Simulation summary

formula & symmetry & theory & formation enthalpy [eV per atom] \\
\hline
rhombohedral NaOsF6 (sodium osmium fluoride) & R-3m & SevenNet-l3i5 (machine-learned potential) & -2.08 \\